HISS gives Ga1 La2 Ni1 O6 in R-3, rhombohedral (remark: doubtful: the run may have ended in a false, metastable or unconverged electronic or spin state) a computed VBM–CBM gap of 0.00 eV.
HSE06 predicts that Ge1 K2 S3 Se1 Th1 in Pm, monoclinic has a computed VBM–CBM gap of 2.30 eV.